First-principles data

CaMg2S3 (P-3m1, no. 164)
functional: N12
electron effective mass: 0.49 mₑ

Bi2Sb2S3Te3 (Pm, no. 6)
functional: r2SCAN+D3(BJ)
electron effective mass: 0.19 mₑ

PbZnTe2 (R3m, no. 160)
functional: LDA
electron effective mass: 0.19 mₑ

CsBiSTe (R3m)
functional: HSE06
electron effective mass: 0.19 mₑ

CsTiSeS2 (P-1)
functional: r2SCAN
remark: doubtful
electron effective mass: 1.31 mₑ

MgAgP (F-43m, no. 216)
functional: HSE12s
electron effective mass: 0.08 mₑ

CsMgInAs2 (C2/m, no. 12)
functional: vdW-DF-cx
electron effective mass: 0.14 mₑ

Zn8Se4Te3S (R3m, no. 160)
functional: AM05
electron effective mass: 0.10 mₑ

Mg2CdHg5S8 (I-42m, no. 121)
functional: PBEsol+D3
electron effective mass: 0.08 mₑ

K2Li4SbAs (Pmm2, no. 25)
functional: HSE06
electron effective mass: 0.26 mₑ

ZnSiO3 (R3c)
functional: PBEsol
electron effective mass: 0.32 mₑ

GeSe (R-3m, no. 166), atomically thin sheet, 3 layers thick
functional: WC
electron effective mass: 0.27 mₑ

LaY3Lu2N6 (C2, no. 5)
functional: r2SCAN+rVV10
remark: doubtful
electron effective mass: 0.20 mₑ

ZnCN2 (I-42d)
functional: r2SCAN
electron effective mass: 0.76 mₑ

RbSe3 (P-1)
functional: PBEsol
remark: doubtful: it relaxed to a cell whose proportions differ from the given one's by over 8%
electron effective mass: 0.71 mₑ

NbIrPb (F-43m, no. 216)
functional: HSE06
electron effective mass: 0.27 mₑ

MgPbSSe (P-6m2, no. 187)
functional: r2SCAN
remark: doubtful
electron effective mass: 0.68 mₑ

Sr2Ca3Bi2O2 (P-4m2, no. 115)
functional: r2SCAN
electron effective mass: 0.21 mₑ

Mg2Zn4InGa3O12 (Pm, no. 6)
functional: LDA
electron effective mass: 0.22 mₑ

AgZnPO4 (I-4, no. 82)
functional: LMBJ
electron effective mass: 0.54 mₑ

KNaBeGeCl6 (R3, no. 146)
functional: optB86b-vdW
electron effective mass: 1.21 mₑ

Mo2S2SeTe (Cm, no. 8), atomically thin sheet, thickness 1 layer
functional: LDA
electron effective mass: 0.55 mₑ

ScGe2TaO8 (I-4m2, no. 119)
functional: vdW-DF2
electron effective mass: 0.48 mₑ

Ca2Pb4Se3S3 (Pmmm, no. 47)
functional: r2SCAN-L
electron effective mass: 0.30 mₑ

Sb2STe2 (P2/m, no. 10)
functional: HSE06+D3(BJ)
remark: doubtful: the gap is so narrow that the bands may be inverted
electron effective mass: 0.18 mₑ

Sr2TaNO3 (Cmcm, no. 63)
functional: LDA
remark: doubtful
electron effective mass: 0.26 mₑ

MgIn2SiO6 (I4/m, no. 87)
functional: r2SCAN
electron effective mass: 0.25 mₑ

HfSeH2 (R-3m), sheet, 2 layers
functional: rVV10
electron effective mass: 0.68 mₑ

CaMoO4 (P4/nbm, no. 125)
functional: HSE03
electron effective mass: 1.50 mₑ

Ba2SiS4 (Ama2, no. 40)
functional: SCAN
electron effective mass: 0.89 mₑ

In2S3 (Cm), sheet, 2 layers
functional: r2SCAN+D3(BJ)
remark: doubtful
electron effective mass: 0.43 mₑ

Al4GaN3As2 (P1, no. 1)
functional: r2SCAN
electron effective mass: 0.32 mₑ